Q: What does r2SCAN meta-GGA give for CaCo4Sn6 (I-42m)?
A: The average Bader volume per Ca atom is 13.6 Å³, the average Bader volume per Co atom is 14.4 Å³ and the average Bader volume per Sn atom is 22.7 Å³.

Task: estimate the r2SCAN meta-GGA result for Ba3RhO6 (C2/m).
Answer: average Bader volume per Ba atom 23.7 Å³, average Bader volume per Rh atom 9.6 Å³ and average Bader volume per O atom 14.4 Å³

Task: estimate the r2SCAN meta-GGA result for Ag3Au3Sn2 (C2/m).
Answer: average Bader volume per Ag atom 17.7 Å³, average Bader volume per Au atom 21.0 Å³ and average Bader volume per Sn atom 19.0 Å³

Task: estimate the r2SCAN meta-GGA result for NaLaNb2O7 (I-4m2).
Answer: average Bader volume per Na atom 9.8 Å³, average Bader volume per La atom 17.3 Å³, average Bader volume per Nb atom 9.3 Å³ and average Bader volume per O atom 15.8 Å³

Task: estimate the r2SCAN meta-GGA result for V5Te4 (C2/m).
Answer: average Bader volume per V atom 12.7 Å³ and average Bader volume per Te atom 33.6 Å³

Task: estimate the r2SCAN meta-GGA result for MgNbTeO6 (P-31c).
Answer: average Bader volume per Mg atom 5.2 Å³, average Bader volume per Nb atom 9.3 Å³, average Bader volume per Te atom 10.5 Å³ and average Bader volume per O atom 13.8 Å³

Task: estimate the r2SCAN meta-GGA result for TaV2Sn (P4/mmm).
Answer: average Bader volume per Ta atom 18.8 Å³, average Bader volume per V atom 12.6 Å³ and average Bader volume per Sn atom 21.7 Å³

Q: What does r2SCAN meta-GGA give for Pd4Cu3Ag (P4/mmm)?
A: The average Bader volume per Pd atom is 15.9 Å³, the average Bader volume per Cu atom is 11.2 Å³ and the average Bader volume per Ag atom is 14.9 Å³.

Q: What does r2SCAN meta-GGA give for PdTi3S6 (P-31c)?
A: The average Bader volume per Pd atom is 15.7 Å³, the average Bader volume per Ti atom is 8.9 Å³ and the average Bader volume per S atom is 23.1 Å³.

Task: estimate the r2SCAN meta-GGA result for LiBiPd2O4 (P4/nmm).
Answer: average Bader volume per Li atom 2.9 Å³, average Bader volume per Bi atom 19.5 Å³, average Bader volume per Pd atom 16.3 Å³ and average Bader volume per O atom 12.3 Å³

Task: estimate the r2SCAN meta-GGA result for SrRhPdSn2 (P4/nmm).
Answer: average Bader volume per Sr atom 19.2 Å³, average Bader volume per Rh atom 24.9 Å³, average Bader volume per Pd atom 23.1 Å³ and average Bader volume per Sn atom 23.3 Å³

Task: estimate the r2SCAN+U result for CaZrV2O7 (C2).
Answer: average Bader volume per Ca atom 12.0 Å³, average Bader volume per Zr atom 10.6 Å³, average Bader volume per V atom 8.0 Å³ and average Bader volume per O atom 16.1 Å³

Q: What does r2SCAN meta-GGA give for Ba6Ag5Ge (Immm)?
A: The average Bader volume per Ba atom is 29.8 Å³, the average Bader volume per Ag atom is 37.2 Å³ and the average Bader volume per Ge atom is 40.7 Å³.

Task: estimate the r2SCAN meta-GGA result for W6Co6C (Fd-3m).
Answer: average Bader volume per W atom 14.7 Å³, average Bader volume per Co atom 10.6 Å³ and average Bader volume per C atom 9.6 Å³

Q: What does r2SCAN meta-GGA give for Sc5Ru4Pd (P4/mmm)?
A: The average Bader volume per Sc atom is 10.2 Å³, the average Bader volume per Ru atom is 22.9 Å³ and the average Bader volume per Pd atom is 23.1 Å³.

Task: estimate the r2SCAN meta-GGA result for Sc3Fe2Si4 (C2/m).
Answer: average Bader volume per Sc atom 10.9 Å³, average Bader volume per Fe atom 14.8 Å³ and average Bader volume per Si atom 19.8 Å³